Computed values

Within r²SCAN, Sr2MnVO6 in Fm-3m is found to have a ΔH$_{f}$ of -2.83 eV atom⁻¹. Ba6 Dy3 Ga1 O12 in P2/c, No. 13 was studied in HSE06, where its ΔH$_{f}$ equals -2.90 eV atom⁻¹. K2 Mg1 S5 Sc2 in P3m1, No. 156 was studied in r2SCAN+rVV10, where its ΔH$_{f}$ equals -1.96 eV atom⁻¹. Bi2 Hf1 Rb2 in Ibam, No. 72 was studied in r²SCAN, where its ΔH$_{f}$ equals -0.45 eV atom⁻¹. Br7 I3 Pb7 S2 in Pm, No. 6 was studied in PBE, where its ΔH$_{f}$ equals -0.76 eV atom⁻¹. Within r2SCAN+D4, C$_{2}$SbH$_{7}$ in Pmn2$_{1}$, No. 31 is found to have a ΔH$_{f}$ of -0.04 eV atom⁻¹. ThGeO4 in I41/amd was studied in r2SCAN+rVV10, where its ΔH$_{f}$ equals -3.06 eV atom⁻¹. Within r2SCAN+U+rVV10, Cl4 Mo1 O1 in I4, No. 79 (non-spin-polarized) is found to have a ΔH$_{f}$ of -1.08 eV atom⁻¹. In experiments on Cl4 Mo1 O1 (phase not stated), the formation enthalpy is -641.3 kJ/mol, or -1.108 eV/atom (298 K). Al1 K1 Se2 in I-42d, No. 122 was studied in PBE, where its ΔH$_{f}$ equals -1.11 eV atom⁻¹. Within r2SCAN+rVV10, AgBiTe2 in P21/m is found to have a ΔH$_{f}$ of -0.17 eV atom⁻¹. Fe1 Zn2 Zr6 in P-62m, No. 189 was studied in PBE, where its ΔH$_{f}$ equals -0.19 eV atom⁻¹. Li2CuGaAs2 in I-42d was studied in r²SCAN, where its ΔH$_{f}$ equals -0.51 eV atom⁻¹. NaVWO6 in P-3 was studied in r²SCAN, where its ΔH$_{f}$ equals -2.38 eV atom⁻¹. Within r2SCAN+U, Cr7 Li1 O8 in Immm, No. 71 is found to have a ΔH$_{f}$ of -1.88 eV atom⁻¹. Lu2BeO4 in Fddd was studied in r²SCAN, where its ΔH$_{f}$ equals -3.46 eV atom⁻¹. D024 TiNi$_{3}$ was studied in PBEsol, where its ΔH$_{f}$ equals -0.51 eV atom⁻¹. In experiments on it, the formation enthalpy is -33.5 kcal/mol (hexagonal, 298 K).